Calculated properties

HfLi2As2 (P-3m1) was studied in G0W0@r²SCAN, where its G0W0 quasiparticle lifetime of electrons 2 eV above the Fermi level equals 7.3 fs, its inelastic mean free path (IMFP) of 2 eV electrons from G₀W₀ equals 2.7 nm, its inelastic mean free path (IMFP) of 5 eV electrons from G₀W₀ equals 1.68 nm, its hot-hole lifetime at 2 eV (G0W0) equals 8.3 fs and its inelastic mean free path (IMFP) of 2 eV holes from G₀W₀ equals 4.2 nm. Al6Ca4O13 (I-43m) was studied in TASK, where its TASK-calculated energy separation between the lowest direct gap and the fundamental gap equals 0.02 eV. SrPb2B2O6 (P-3) was studied in G0W0 with spin-orbit coupling, where its calculated electronic band gap equals 5.30 eV. rock-salt LaTe (Fm-3m) was studied in the Boltzmann equation for a metal (on r²SCAN's electron-phonon coupling, with PBEsol's spin-orbit correction), where its electron MFP at 300 K (r²SCAN, incl. SOC correction if any) equals 5.0 nm, its phonon-limited electrical resistivity at 300 K equals 29.73 μΩ cm, its ρ(300 K) for 8 nm × 8 nm wire (r2SCAN, SOC-corrected where applicable) equals 42.8 μΩ cm, its r2SCAN Drude scattering time τ of electrons at 300 K, including any SOC correction equals 6.8 fs, its maximum-to-minimum directional resistivity ratio from r2SCAN with any spin-orbit coupling correction equals 1.00 and its ρph(300 K) along the best-conducting direction (r2SCAN, SOC-corrected where applicable) equals 29.73 μΩ cm. When it is measured, the resistivity is 50 μΩ cm (NaCl type). ScMgGa2 (P4/mmm) was studied in r²SCAN, where its net magnetic moment μ equals 0.00 μB per atom. chalcopyrite ZnSiSb2 was studied in r²SCAN+rVV10, where its maximum directional lattice thermal conductivity at 300 K from the Boltzmann transport equation with r2SCAN equals 21.71 W/(m·K). PdHfMg (P4/nmm) (compare: mixture) was studied in LDA against the same mixture relaxed again, where its formation energy with respect to competing phases (LDA) equals -14 meV atom⁻¹. Pb2In3Cl7 (Cmc21) was studied in HSE, where its calculated electronic band gap equals 3.36 eV. MgY2BaO5 (Immm) was studied in r²SCAN, where its maximum directional lattice thermal conductivity at 300 K from the Boltzmann transport equation with r2SCAN equals 4.70 W/(m·K). Within HSE, MgHg2O3 (Cmc21) (temperature: 300) is found to have a phonon thermal conductivity along c at 300 K from Boltzmann transport calculations with the HSE06 hybrid functional of 1.11 W/(m·K). Within HSE06, on the structure from r²SCAN+rVV10, of the electrons alone, at long wavelengths, Ti2Si2O7 (C2/m) is found to have an optical anisotropy Δn of 0.074 and a refractive index (RI) of 1.844. Nb8K3O10F4 (P4mm) was studied in r²SCAN (remark: the magnetic order is undecided), where its maximum local magnetic moment equals 0.11 μ_B, its μ_0M_s equals 0.01 T, its magnitude of the spin polarisation P at the Fermi energy equals 13 % and its E(lowest non-FM order) − E(FM) equals 1 meV per magnetic atom. Within r²SCAN, CoCe3C4 (Immm) is found to have a net magnetic moment μ of 0.00 μB per atom. Ni2YSi2 (I4/mmm) was studied in r²SCAN+rVV10, for the best-conducting or the mean polarisation (remark: above a zero of ε1 at 2.23 eV that is too damped to count), where its energy of the first plasmon for the polarisation of highest conductivity or averaged over polarisations equals 16.84 eV. Within r²SCAN, the (101) facet of Ba5Te3I3 (C2/m) is found to have a surface energy σ of 0.22 J/m2. InSiTe (R-3m) was studied in r²SCAN+rVV10, where its bulk modulus equals 31 GPa. GaAlN2 (P3m1) was studied in rev-vdW-DF2, where its D_calc equals 4.67 g/cm³ and its ΔE vs. competing phases equals 9 meV atom⁻¹. The (110) facet of MoK2F5 (C2/c) was studied in r²SCAN+U, where its surface energy σ equals 0.36 J/m2. Within r²SCAN, triclinic CaGe2O5 is found to have a net magnetic moment μ of 0.00 μB per atom. Within r²SCAN, Au8LiK3 (R3m) is found to have a modulus of rigidity (G) of 20 GPa and an E-modulus of 54 GPa. Within r²SCANh, 2H-AlCuO2 (P63/mmc) is found to have a calculated Eg^dir of 3.63 eV, a D_calc of 5.17 g/cm³ and a ΔE vs. competing phases of -33 meV atom⁻¹. In the lab, AlCuO2 (rhombohedral, R-3m) shows a density of 5.104 g/cm³ (X-ray). Within r²SCAN, Al2AgSc (P4/mmm) is found to have a bulk modulus of 93 GPa. γ-AlLiO2 was studied in r²SCAN, where its D_calc equals 2.63 g/cm³, its ΔE vs. competing phases equals 14 meV atom⁻¹ and its E_coh equals 5.67 eV atom⁻¹. When it is measured, the density is 2.55 g/cm³ (γ). The (310) facet of Sc2GeTe4 (I-42d) was studied in r²SCAN+rVV10, where its surface energy σ equals 0.33 J/m2.